[DFT-r2SCAN] La₂Ti₃O₉ in C2/m, No. 12: shear modulus μ = 97 GPa, Young's modulus E = 250 GPa
[the study of a defect (r²SCAN+rVV10, along one configuration coordinate)] (COS)(CO₂)₅ in Pc, No. 7, nitrogen-for-oxygen substitution: RT width of the acceptor PL band = 0.63 eV, defect Huang-Rhys factor S = 3.0
[r²SCAN+D4] CuTe2 in R-3m: formation energy from the elements = 0.05 eV atom⁻¹
[DFT-r2SCAN] InNb₃O₆ in P-62m, No. 189: formation energy from the elements = -2.32 eV atom⁻¹
[DFT-r2SCAN] IrTaO₄ in I4₁md, No. 109: magnetization M = 0.00 μB per atom
[r²SCAN+rVV10] AgAlGe2S4 in P21/c: bulk modulus K = 40 GPa
[DFT-r2SCAN] Ni₅Ge₃ in C2/c, No. 15, (111) facet, without spin polarization: surface energy σ = 1.61 J/m^2
[r²SCAN+rVV10] B₂SO₆ in P2₁/c, No. 14, (001) facet: ionisation energy = 8.49 eV
[r²SCAN+rVV10] K4LiIrSn9 in I4mm: formation energy from the elements = -0.27 eV atom⁻¹
[DFT-r2SCAN] AgCu₂TaSe₄ in P-42m, No. 111: mass density = 6.09 g/cc, E_hull (compound itself excluded from the hull) = -7 meV per atom, cohesive energy (E_coh) = 4.16 eV atom⁻¹
[DFT-r2SCAN] K₂MgSiTe₄ in I-42m, No. 121: magnetization M = 0.00 μB per atom
[DFT-HSE06] Zn₄Be₆Ge₃Si₇N₂₀ in Pm, No. 6: average volume per atom = 9.3 A^3/atom
[r²SCAN+U] NiTeO₃ in R-3, No. 148: mass density = 5.12 g/cc, E_hull (compound itself excluded from the hull) = 18 meV per atom
[DFT-HSE06] In₂SiO₅ in P2₁/c, No. 14: calculated Eg = 3.72 eV
[DFT-r2SCAN] NbMnCo₂ in P4/mmm, No. 123, (102) facet: surface energy σ = 2.45 J/m^2
[DFT-r2SCAN] K₄Sc₁₄S₂₁ in Cm, No. 8: bulk modulus K = 46 GPa
[DFT-r2SCAN] SrOsSi₂ in Cmcm, No. 63, helium in an interstitial position: M_tot(host cell + one He atom) − M_tot(host cell) = 0.00 Bohr magnetons
[DFT-r2SCAN] Ti₄Hg₂SiC₂ in P6₃/mmc, No. 194: mass density = 8.13 g/cc, E_hull (compound itself excluded from the hull) = 40 meV per atom, cohesive energy (E_coh) = 5.08 eV atom⁻¹, DOS(EF) = 0.34 per eV per atom
[DFT-HSE06] Cu₃ZnInSnO₆ in P2₁, No. 4: calculated min. direct gap = 1.73 eV, calculated SOC-corrected band gap = 1.65 eV, mass density = 5.04 g/cc, E_hull (compound itself excluded from the hull) = 206 meV per atom
[DFT-r2SCAN] CeTbSe3 in R3c: shear modulus μ = 19 GPa, Young's modulus E = 52 GPa
[r²SCAN+rVV10] Hg₅Cd₅Se₄S₆ in P2, No. 3: shear modulus μ = 14 GPa, Young's modulus E = 39 GPa
[DFT-r2SCAN] LaAl₂ in P6/mmm, No. 191: mass density = 4.15 g/cc, E_hull (compound itself excluded from the hull) = 27 meV per atom, cohesive energy (E_coh) = 4.22 eV atom⁻¹, DOS(EF) = 0.52 per eV per atom; vs measured: LaAl2 (Fd-3m): density 4.74 g/cm³ (X-ray density)
[DFT-r2SCAN] Ru2TaSi in Fm-3m: spin polarization P of the electric current (P < 0 for minority spin) = 44 %
[r²SCAN+U] Cu₂Mo₃O₁₂ in R-3c, No. 167: highest magnetic moment on any atom = 1.10 Bohr magnetons, magnetisation μ0M = 0.16 T, energy of the lowest non-ferromagnetic order relative to the ferromagnetic state = 2 meV per magnetic atom
[r²SCAN+rVV10] Ni₂V₂O₇ in C2/m, No. 12, (021) facet (remark: about 0.8 eV less on a face of like energy): electron affinity (semilocal DFT) = 5.88 eV, ionization potential (semilocal DFT) = 7.49 eV
[r²SCAN, against HSE06's band edges] Mg₂TeS in I-42d, No. 122, phosphorus-for-sulfur substitution: EC − ED = 2.72 eV, acceptor ionization energy = 1.09 eV, deepest defect level measured from the nearest band edge = 1.09 eV
[DFT-r2SCAN] Mg₁₄ZnSn in P-6m2, No. 187: average volume per atom = 21.9 A^3/atom
[DFT-r2SCAN] Zr₁₉N₂₀ in R-3m, No. 166: average volume per atom = 12.2 A^3/atom
[DFT-r2SCAN] KAg2Au3 in P6/mmm: mass density = 10.96 g/cc, E_hull (compound itself excluded from the hull) = 9 meV per atom, cohesive energy (E_coh) = 3.00 eV atom⁻¹, DOS(EF) = 0.25 per eV per atom
[DFT-HSE06] HfCl₂ in R3m, No. 160: calculated Eg = 1.42 eV
[DFT-r2SCAN] Co₃Ir in P2/m, No. 10, (001) facet, slab: large: energy of oxygen adsorption with the regularized-restored SCAN (r²SCAN) functional = 0.39 eV
[DFT-r2SCAN] Sc2Mo3O12 in Pbcn, neutral O vacancy: M_tot(with vacancy) − M_tot(pristine) = 0.00 Bohr magnetons